Task: estimate the r2SCAN+U result for NpRb$_{2}$CsCl$_{6}$ in P2$_{1}$/c.
Answer: Np spin moment magnitude (with SOC) 3.57 μ_B and total spin magnetic moment with spin-orbit coupling 3.88 μB per formula unit

Q: What does r²SCAN give for NpBeBaN$_{3}$ in P$\bar{1}$?
A: The Np spin moment magnitude (with SOC) is 1.65 μ_B and the total spin magnetic moment with spin-orbit coupling is 1.86 μB per formula unit.

Q: What does r2SCAN+rVV10 give for Sn$_{2}$MnSbTe$_{5}$ in Cmc2$_{1}$?
A: The Mn spin moment magnitude (with SOC) is 3.88 μ_B.

Task: estimate the r²SCAN result for PtPd$_{5}$Fe$_{6}$ in Immm.
Answer: Fe spin moment magnitude (with SOC) 3.27 μ_B, Pd spin moment magnitude (with SOC) 0.37 μ_B, Pt spin moment magnitude (with SOC) 0.43 μ_B and total spin magnetic moment with spin-orbit coupling 21.00 μB per formula unit

Task: estimate the r²SCAN result for PtIrVTa in Pmmm.
Answer: V spin moment magnitude (with SOC) 1.37 μ_B

Task: estimate the r²SCAN result for RhFe$_{2}$Ta in P4/mmm.
Answer: Ta spin moment magnitude (with SOC) 0.51 μ_B, Fe spin moment magnitude (with SOC) 2.39 μ_B and total spin magnetic moment with spin-orbit coupling 3.88 μB per formula unit

Task: estimate the r²SCAN result for PtIrCoTi in Pmmm.
Answer: Co spin moment magnitude (with SOC) 1.72 μ_B

Q: What does r²SCAN give for Sr2Ca2Bi2Cu3O10 in I4/mmm?
A: The Cu spin moment magnitude (with SOC) is 0.37 μ_B.

Q: What does r²SCAN give for Fe4Rh3Pt2 in C2/m?
A: The Fe spin moment magnitude (with SOC) is 3.34 μ_B, the Rh spin moment magnitude (with SOC) is 0.85 μ_B, the Pt spin moment magnitude (with SOC) is 0.47 μ_B and the total spin magnetic moment with spin-orbit coupling is 16.38 μB per formula unit.

Q: What does r²SCAN give for Cu$_{2}$PbTl$_{3}$F$_{9}$ in C2/m?
A: The Cu spin moment magnitude (with SOC) is 0.73 μ_B.

Q: What does r²SCAN give for RuTaO4 in I41md?
A: The Ru spin moment magnitude (with SOC) is 0.59 μ_B and the total spin magnetic moment with spin-orbit coupling is 1.00 μB per formula unit.

Task: estimate the r2SCAN+U result for Cs2NpB2O7 in C2/c.
Answer: Np spin moment magnitude (with SOC) 0.80 μ_B and total spin magnetic moment with spin-orbit coupling 0.95 μB per formula unit

Q: What does r²SCAN give for Y2Ta2GeSi in P4mm?
A: The Y spin moment magnitude (with SOC) is 0.21 μ_B and the total spin magnetic moment with spin-orbit coupling is 1.28 μB per formula unit.

Q: What does r²SCAN give for Zr$_{2}$NpCe$_{3}$N$_{6}$ in C2/m?
A: The Ce spin moment magnitude (with SOC) is 0.34 μ_B and the Np spin moment magnitude (with SOC) is 2.42 μ_B.

Task: estimate the r²SCAN result for CoIr2 in I4/mmm.
Answer: Co spin moment magnitude (with SOC) 1.95 μ_B and Ir spin moment magnitude (with SOC) 0.34 μ_B

Task: estimate the r2SCAN+rVV10 result for Cr2AuTe4 in Fd-3m.
Answer: Cr spin moment magnitude (with SOC) 3.10 μ_B, Te spin moment magnitude (with SOC) 0.15 μ_B and total spin magnetic moment with spin-orbit coupling 5.70 μB per formula unit